Simulation summary

BaPtS (P63/mmc)
functional: PBEsol
enthalpy of formation: -1.2 eV per atom

Ti$_{2}$TaSn (Cmcm)
functional: rev-vdW-DF2
enthalpy of formation: -0.2 eV per atom

Sc$_{2}$B$_{2}$O$_{4}$SeS (Cm)
functional: r²SCAN+D3(BJ)
remark: doubtful: it includes the strain energy of another functional's geometry
enthalpy of formation: -2.6 eV per atom

Ag2GaAlO4 (I-4)
functional: PBEsol
enthalpy of formation: -1.5 eV per atom

Zn₃AsBr₂Cl (Pm)
functional: PET-OMAD-S (machine-learned potential)
enthalpy of formation: -0.7 eV per atom

InAlTe$_{3}$ (Cmc2$_{1}$)
functional: HSE06+D3(BJ)
enthalpy of formation: -0.4 eV per atom

MgCdZn$_{2}$O$_{4}$ (R3m)
functional: r²SCAN
enthalpy of formation: -1.8 eV per atom

BaLaSi$_{2}$ (Cmcm)
functional: PET-OMAD-S (machine-learned potential)
enthalpy of formation: -0.6 eV per atom

MoAu5 (Cmmm)
functional: SevenNet-0 (machine-learned potential)
remark: not the ground state
enthalpy of formation: 0.2 eV per atom

La$_{2}$AlSbTe$_{6}$ (Cm)
functional: MACE-MPA-0+D3(BJ) (machine-learned potential)
enthalpy of formation: -0.8 eV per atom

ordered Si$_{0.75}$Ge$_{0.25}$O$_{2}$ (Pmmm)
functional: SevenNet-0 (machine-learned potential)
enthalpy of formation: -2.4 eV per atom

YAgTiS$_{4}$ (Imma)
functional: r²SCAN
enthalpy of formation: -1.5 eV per atom

Ca$_{2}$AlGaO$_{5}$ (Cm)
functional: LAK
remark: doubtful: it includes the strain energy of another functional's geometry
enthalpy of formation: -3.0 eV per atom

Pt10PdAu (C2/m)
functional: r²SCAN
enthalpy of formation: 0.0 eV per atom

Zr$_{3}$TiBi$_{2}$P$_{2}$ (P3m1)
functional: r²SCAN-L
enthalpy of formation: -1.0 eV per atom

ZnSnCl$_{6}$ (R$\bar{3}$)
functional: PET-MAD-S 1.6+D3(BJ) (machine-learned potential)
enthalpy of formation: -1.2 eV per atom

CuCNSe (P6$_{3}$mc)
functional: r²SCAN+D3(BJ)
enthalpy of formation: 0.3 eV per atom

ZnCd$_{4}$SeTe$_{4}$ (Imm2)
functional: PBEsol
enthalpy of formation: -0.4 eV per atom

RhPtAl$_{2}$ (I4/mmm)
functional: PBEsol
enthalpy of formation: -1.0 eV per atom

RuCu$_{3}$ (Pm$\bar{3}$m)
functional: r²SCAN
enthalpy of formation: 0.3 eV per atom

Cd5ZnS4Te2 (Cm)
functional: r²SCAN
enthalpy of formation: -0.7 eV per atom

CoNi2Ga3 (P4/mmm)
functional: AM05
enthalpy of formation: -0.4 eV per atom

Al$_{2}$Te$_{3}$ (Cc)
functional: PBEsol
enthalpy of formation: -0.4 eV per atom
measured: Al2Te3 (phase not stated): formation enthalpy = -319 kJ/mol

BaZrPt (P4/nmm)
functional: r²SCAN+SOC
enthalpy of formation: -0.8 eV per atom

Mn$_{2}$CoNi$_{9}$ (P$\bar{3}$m1)
functional: MACE-MPA-0 (machine-learned potential)
enthalpy of formation: -0.1 eV per atom

Ti$_{2}$Ir (I4/mmm)
functional: PET-OMat-S (machine-learned potential)
enthalpy of formation: -0.7 eV per atom

BaMgCu (P$\bar{6}$m2)
functional: SG4
enthalpy of formation: 0.1 eV per atom

Ta$_{2}$CrCo (Fm$\bar{3}$m)
functional: r²SCAN
enthalpy of formation: -0.1 eV per atom

ordered ZnS$_{0.2}$Te$_{0.8}$ (I$\bar{4}$)
functional: PBEsol
enthalpy of formation: -0.5 eV per atom

Zr$_{2}$Ti$_{3}$VO$_{2}$ (Imm2)
functional: r²SCAN
enthalpy of formation: -1.5 eV per atom

Ca$_{2}$In (I4/mmm)
functional: PET-MAD-S 1.6 (machine-learned potential)
enthalpy of formation: -0.4 eV per atom

Cu$_{2}$ZnSnS$_{2}$Se$_{2}$ (C2)
functional: HSE06
enthalpy of formation: -0.6 eV per atom